wurtzite BeO, stress-free; HSE06 (remark: this method missed its lab check); calculated E_gap: 9.7 eV
CsCl-type IrAl(110) with one adsorbed O atom per cell, 101 Å² surface cell; PBEsol + Boltzmann transport (remark: the same calculation in r2SCAN missed its lab check on pure metals; a wider cell would probably scatter more); complement of the specularity parameter, 1 - p (0 for specular scattering): 0.337; dρ/d(1/t) per surface in the thick-film limit, averaged over transport directions: 13.75 μΩ cm nm; one surface's contribution to (ρ − ρ_0)d in a thick film with current along [001]: 6.93 μΩ cm nm; one surface's contribution to (ρ − ρ_0)d in a thick film with current along [1-10]: 20.36 μΩ cm nm; defect cross-section for diffuse scattering: 10.7 Å²; Δ(ρt) relative to the clean surface, per defect per nm²: 4.36 μΩ cm nm
amorphous ternary oxide containing indium and gallium in a mole ratio of 1 to 1, O atom (of a hydroxyl; neighbours Ga at 1.91 Å (which has 5 O), Ga at 2.03 Å (5 O), In at 2.63 Å (7 O); H at 0.985 Å; 0.99 Å from the defect) at interstitial H (charge -1; as a hydroxyl; nearest metals Ga at 2.5 Å, Ga at 2.5 Å, Ga at 2.5 Å, In at 2.5 Å and Ga at 3.1 Å); r2SCAN (remark: such values missed their lab check; a learned potential made the glass; metals trap two of the electrons, and in HSE06 such forms are almost never as stable as charge +1; includes a lasting rearrangement of the glass); ¹⁷O C_Q: -4.98 MHz; electric-field-gradient (EFG) asymmetry η: 0.73
B1 MgO with 1 substitutional Be on the Mg sublattice per 16-formula-unit supercell, (001) epilayer, biaxial strain -1%, SG Cm; r2SCAN+rVV10 (remark: not checked against measurements); strain energy relative to the unstrained cell: 3.8 meV per formula unit; average in-plane normal stress (positive in tension): -3.4 GPa
BaRu3Sn6 in Cmcm, r2SCAN cell and atomic positions, with b > a > c; r2SCAN + SOC; average carrier speed at the Fermi level: 4.08 ×10⁵ m/s
P7Pd9Zr5 in Amm2, crystal structure from r2SCAN, cell edges a, c, b in order of increasing length; r2SCAN + SOC + Boltzmann transport with a constant relaxation time (remark: the same calculation in r2SCAN missed its lab check on Hall coefficients for a constant mean free path; a component's sign depends on the scattering that is assumed); initial slope dρ_H/dB of the ordinary Hall resistivity for B ∥ a at 295 K (negative if electron-like): -1.54 ×10⁻¹⁰ m³/C; low-field Hall coefficient R_0 for H ∥ b at T = 295 K: -4.47 ×10⁻¹⁰ m³/C; weak-field ordinary Hall constant at 295 K for a c-axis field (positive if hole-like): 49.3 ×10⁻¹⁰ m³/C; ordinary Hall coefficient R_0 in the weak-field limit at 295 K, averaged over directions (negative for electron-like carriers): 14.4 ×10⁻¹⁰ m³/C
dissociation of adsorbed SiF3I into SiF2I* and F* on Si-terminated C54 TiSi2(111); harmonic transition-state theory on RPBE//rev-vdW-DF2 (remark: a lower path, on which other bonds change too, may exist; only an estimate, as no saddle converged); base-10 logarithm of the per-site reverse rate constant in s⁻¹ at 300 °C and unit coverages: 2.1; log10 of the reactive sticking coefficient at 300 °C: -14.1
the gas-phase reaction Sn(NEtMe)4 + NH3 → Sn(NH2)(NEtMe)3 + HNEtMe; transition-state theory on ωB97M-V//PBE0-D3(BJ) (remark: not checked against measurements; the barrier from the reactants' complex may be much higher); log10 of the rate per molecule in s⁻¹ at a co-reactant partial pressure of 100 Pa and 200 °C: -3.2; log10 of the rate per molecule in s⁻¹ at a co-reactant partial pressure of 100 Pa and 300 °C: -2.3; log10 of the rate per molecule in s⁻¹ at a co-reactant partial pressure of 100 Pa and 400 °C: -1.7
otherwise saturated H/Si(110) surface, reaction Si2H5* + H* → SiH2* + SiH4(g) (elimination from an adsorbed fragment; the group's SiH3 leaves with the other site's H, and its Si atom bonds to that site) at two bonded surface atoms (Ge-Si2H5 and Ge-H), 1.25 nm² surface cell; rev-vdW-DF2//r2SCAN+rVV10 (remark: not checked against measurements); energy of reaction including desorption of the gaseous product: 1.50 eV; reaction energy (to the adsorbed products, before desorption): 1.31 eV; energy cost of releasing the product molecule from the surface into the gas phase: 0.19 eV
the gas-phase silylation SiH(CH3)3 + SiH4 → CH3SiH(CH3)SiH3 + CH4; transition-state theory with Eckart tunneling on ωB97M-V//ωB97X-D3(BJ) (remark: not checked against measurements); base-10 logarithm of the high-pressure-limit probability of reaction per collision at 100 °C: -48.0; base-10 logarithm of the high-pressure-limit probability of reaction per collision at 200 °C: -38.6; base-10 logarithm of the high-pressure-limit probability of reaction per collision at 300 °C: -32.5; base-10 logarithm of the high-pressure-limit probability of reaction per collision at 400 °C: -28.1
the gas-phase reaction SiCl4(OH2) → SiCl4 + H2O; ωB97M-V//PBE0-D3(BJ) (remark: not checked against measurements; a ligand is only loosely held); ΔH_diss(298 K) of the bond: 3.7 kJ/mol; Gibbs energy change on reaction at 298 K and 1 bar: -19 kJ/mol; Gibbs energy change on reaction at 500 K and 1 bar: -38 kJ/mol; Gibbs energy change on reaction at 700 K and 1 bar: -58 kJ/mol
Sc(cyclo[CCHCHCHCH]) adsorbed on Al/Sc-terminated Al3Sc(111) precovered with 10.3 N per nm², 1.16 nm² surface supercell; RPBE//rev-vdW-DF2 (remark: the same calculation in rev-vdW-DF2 missed its lab check on clean surfaces; the surface itself rearranges; the layer rearranges into a higher form than its reference, and a lower one may exist; may include a further rebuilding of the surface); energy of formation from Sc(s), CH4(g) and H2(g): 3.50 eV; change in E_ads with respect to the pristine surface (positive = less strongly bound): -1.99 eV
fluorinated β-Ga2O3(010), with 11.6 F per nm², ligand transfer F* + AlCl2(CH3) → Cl* + AlFCl(CH3), which hands Cl to a top Ga atom (originally bonded to 3 F and 2 O), 1.37 nm² cell; r2SCAN+rVV10 (remark: the surface is metastable, as it has a lower form); interatomic Cl-Ga distance in the activated complex (bond made by the reaction): 2.22 angstrom; interatomic Al-F distance in the activated complex (bond made by the reaction): 2.30 angstrom; Al-Cl separation at the saddle point (bond broken in the reaction): 2.48 angstrom; r‡(F-Ga), shorter of two cleaved bonds: 2.02 angstrom; F-Ga distance at the transition state, a bond that the reaction breaks, longer of two: 2.13 angstrom; lower bound on the barrier's imaginary frequency along the reaction coordinate at the transition state: 98 cm⁻¹
gaseous NiCl, name: nickel monochloride; r2SCAN-D4//ωB97X-D3(BJ) (remark: not checked against measurements; not a one-electron transition, so may not be a spectrum's first strong band); electron affinity (vertical): 1.62 eV
clean (110)-oriented NiAl surface, C atom (bonded to 3 H and C; 4.0 Å above the adsorbate-free surface's top heavy atom) of intact adsorbed iPrOH, adsorbed at a surface density of 1.08 × 10¹⁴ per cm²; r2SCAN ΔSCF on r2SCAN+rVV10 geometries (remark: not checked against measurements); initial-state part of the C 1s shift (relative to C bonded to 3 H and C in gaseous iPrOH, after adding the adsorbate-free surface's work function): 1.76 eV
antipolar orthorhombic (Pbca) Hf0.5Zr0.5O2 with Ti on 3.12% of the cation sites, stress-free, one quasi-random Zr16Hf15TiO64 cell; PBEsol (remark: not checked against measurements); shortest pseudocubic lattice parameter: 4.997 angstrom; pseudocubic lattice parameter b_pc, with a_pc ≤ b_pc ≤ c_pc: 5.051 angstrom; longest pseudocubic lattice constant: 5.225 angstrom